Computed values

SiTe [#5], under uniaxial strain of -0.5% in the [100] direction
functional: r2SCAN+D3(BJ)
volume per atom: 30.7 A^3/atom